First-principles data

Li2VI3F (Immm)
functional: DFT-PBEsol
ΔH_f: -1.25 eV per atom

TaSiAs (P4/nmm)
functional: DFT-r2SCAN
ΔH_f: -0.55 eV per atom

Ni2RhSc3 (P4/mmm)
functional: vdW-DF
ΔH_f: -0.71 eV per atom

HfO4Sn (Cmmm)
functional: DFT-PBEsol
ΔH_f: -2.70 eV per atom